Calculations on the Si_{Hf}–C_{O} complex in o-HfO2 (Pca2_1) (charge -1, spin 1/2, on the O site with 4 Hf at a mean 2.18 Å, about C1 symmetry, nucleus: O with 4 Hf at 2.11 to 2.29 Å, 2.75 Å from the atom with the most spin) with HSE06 (remark: this charge is never the stable one; the electron may be partly the host's own) yield a ¹⁷O Fermi contact term of -13.2 MHz, a ¹⁷O anisotropic HFCC A_aniso (A∥ = A_iso + 2A_aniso) of -4.60 MHz, a Voronoi spin population of the atom of 0.034 electrons, a s contribution to the site's PAW-sphere spin magnetisation of 0.002 electrons and a PAW-sphere p spin population of the atom of 0.020 electrons.
With r2SCAN on HSE06 geometries, we obtain for the Mg_{Hf}–F_{O} complex in ordered Hf0.5Zr0.5O2 (Pc) (polar orthorhombic phase, Hf and Zr in alternate (001) planes, charge 0, spin 1/2, on the O site with 1 Hf and 2 Zr at a mean 2.11 Å, about C1 symmetry, nucleus: O with 1 Mg at 2.10 Å, 1 Hf at 2.26 Å and 1 Zr at 2.27 Å, with the most spin) (remark: this charge is never the stable one; in a test radical the isotropic part was over 25% off the all-electron value) a ¹⁷O Fermi contact term of -92.1 MHz and a ¹⁷O anisotropic HFCC A_aniso (A∥ = A_iso + 2A_aniso) of -115 MHz.
Calculations on Pd on Ga's site in beta-Ga2O3 (C2/m) (charge 0, spin 1/2, on the Ga site with 6 O at a mean 2.00 Å, about C1 symmetry, nucleus: O with 2 Ga at 1.83 to 1.84 Å and 1 Pd at 2.00 Å, 2.0 Å from the atom with the most spin) with HSE06 yield a ¹⁷O Fermi contact term of -13.3 MHz, a ¹⁷O anisotropic HFCC A_aniso (A∥ = A_iso + 2A_aniso) of -1.75 MHz, an oxygen-17 quadrupole coupling constant (QCC) of 8.20 MHz, an electric field gradient asymmetry parameter of 0.39, a Voronoi spin population of the atom of 0.005 electrons and a s contribution to the site's PAW-sphere spin magnetisation of 0.001 electrons.
With PBEsol on HSE06 geometries, we obtain for Ge on Si's site next to S on O's site in α-quartz SiO2 (P3221) (charge -1, spin 1/2, about C1 symmetry, nucleus: O with 2 Si at 1.61 Å, 3.42 Å from the atom with the most spin) (remark: a lower, rearranged state exists) a ¹⁷O Fermi contact term of -9.08 MHz, a ¹⁷O anisotropic HFCC A_aniso (A∥ = A_iso + 2A_aniso) of -0.74 MHz, an oxygen-17 quadrupole coupling constant (QCC) of -5.22 MHz and a Voronoi spin population of the atom of 0.016 electrons.
Calculations on Hf on Zr's site next to Ta on Zr's site in monoclinic ZrO2 (P21/c) (charge 0, spin 1/2, about C1 symmetry, nucleus: O with 1 Ta at 2.12 Å, 1 Hf at 2.16 Å and 2 Zr at 2.26 to 2.28 Å, 2.12 Å from the atom with the most spin) with r2SCAN on HSE06 geometries (remark: in a test radical the isotropic part was over 25% off the all-electron value) yield a ¹⁷O Fermi contact term of -1.39 MHz and a ¹⁷O anisotropic HFCC A_aniso (A∥ = A_iso + 2A_aniso) of -2.48 MHz.
With HSE06, we obtain for Y on Zr's site in ZrSiO4 (I41/amd) (charge +1, spin 1, about C1 symmetry, nucleus: O with 1 Si at 1.66 Å and 2 Zr at 2.22 to 2.29 Å, 6.87 Å from the atom with the most spin) a ¹⁷O Fermi contact term of -24.9 MHz, a ¹⁷O anisotropic HFCC A_aniso (A∥ = A_iso + 2A_aniso) of -27.8 MHz, a Voronoi spin population of the atom of 0.336 electrons, a s contribution to the site's PAW-sphere spin magnetisation of 0.008 electrons and a PAW-sphere p spin population of the atom of 0.290 electrons.
With HSE06, we obtain for the V_{Zn}–S_{O} complex in OZn (charge +1, spin 1/2, about C1 symmetry, nucleus: O with 1 S at 1.63 Å and 2 Zn at 2.09 to 2.14 Å, 1.63 Å from the atom with the most spin) a ¹⁷O Fermi contact term of -10.0 MHz, a ¹⁷O anisotropic HFCC A_aniso (A∥ = A_iso + 2A_aniso) of -16.3 MHz, an oxygen-17 quadrupole coupling constant (QCC) of -10.5 MHz, an electric field gradient asymmetry parameter of 0.25, a Voronoi spin population of the atom of 0.086 electrons and a s contribution to the site's PAW-sphere spin magnetisation of 0.002 electrons.
Calculations on a Ni_{Ti} center in tetragonal O3SrTi (I4/mcm) (charge -1, spin 1/2, about C1 symmetry, nucleus: O with 1 Ni at 1.91 Å, 1 Ti at 1.99 Å and 4 Sr at 2.62 to 2.80 Å, 1.91 Å from the atom with the most spin) with PBEsol on HSE06 geometries (remark: some of the distortion may be the host's own) yield a ¹⁷O Fermi contact term of -13.6 MHz, a ¹⁷O anisotropic HFCC A_aniso (A∥ = A_iso + 2A_aniso) of -1.45 MHz, an oxygen-17 quadrupole coupling constant (QCC) of -6.13 MHz and a Voronoi spin population of the atom of 0.003 electrons.